| compound | symmetry | case | functional | remark | defect formation energy [eV] |
|---|---|---|---|---|---|
| PdPt4FeP | P4/mmm, no. 123 | neutral O interstitial defect, 28-atom cell, chemical potentials of the pure elements | r2SCAN | not the ground state | 1.51 |
| Al5GaN4P2 | Cm, no. 8 | neutral Al on the P site (site 2 of 2), 24-atom cell, chemical potentials of the pure elements | PBEsol | - | 3.79 |
| NiCoV2Si2 | R-3m, no. 166 | neutral Ni vacancy, 24-atom cell, chemical potentials of the pure elements | PBEsol | - | 0.49 |
| Cu2CaP2 | P4/nmm, no. 129 | neutral Ca on the Cu site (5-fold site), 30-atom cell, chemical potentials of the pure elements | vdW-DF | doubtful: it includes the strain energy of another functional's geometry | 1.47 |
| La2Cu3ZnAl4 | P-4m2 | neutral La vacancy, 30-atom cell, from the pure elements | r2SCAN | - | 4.28 |
| SrAu4Sn | F-43m | neutral Sn vacancy, 24-atom cell, from the pure elements | HSE06 | doubtful: it includes the strain energy of another functional's geometry | 0.82 |
| Ga4Mg6Ba | P-6m2, no. 187 | neutral Mg vacancy (11-fold site), 33-atom cell, chemical potentials of the pure elements | r2SCAN+SOC | doubtful: it includes the strain energy of another functional's geometry | 1.28 |
| Al3W | Pmm2, no. 25 | neutral Al vacancy (site 3 of 3), in the aluminum-rich limit, using a cell of 32 atoms | PBEsol | - | 2.04 |
| Al3GaIn2P6 | P3m1, no. 156 | neutral P vacancy (site 1 of 6), 36-atom cell, chemical potentials of the pure elements | HSE06 | doubtful: it includes the strain energy of another functional's geometry | 2.86 |
| Mn5BGe3 | P6_3/mcm, no. 193 | neutral B on the Mn site (8-fold site), 36-atom cell, chemical potentials of the pure elements | PET-OMat-S (machine-learned potential) | - | 2.21 |
| MnC6N6H8O2 | C2/m, no. 12 | neutral O vacancy, 46-atom cell, chemical potentials of the pure elements | optB88-vdW | doubtful: it includes the strain energy of another functional's geometry | 2.17 |
| FeBa3O4 | R-3c, no. 167 | neutral O vacancy (next to 1 Fe), 32-atom cell, chemical potentials of the pure elements | r2SCAN+rVV10 | - | 5.66 |
| YCo4Ni8 | C2/m | neutral Co vacancy, 26-atom cell, from the pure elements | PBEsol | - | 1.25 |
| CdPb5Se3Te3 | Pmm2, no. 25 | neutral Te vacancy (site 3 of 3), 24-atom cell, chemical potentials of the pure elements | r2SCAN+rVV10 | - | 2.42 |
| LaMn2BSi2 | P4/mmm | neutral La vacancy, 24-atom cell, from the pure elements | r2SCAN | doubtful: the result may owe much to the strain of another method's geometry | 4.15 |
| InNaK2P2 | C2/c, no. 15 | neutral K vacancy, 24-atom cell, chemical potentials of the pure elements | AM05 | doubtful: it includes the strain energy of another functional's geometry | 1.83 |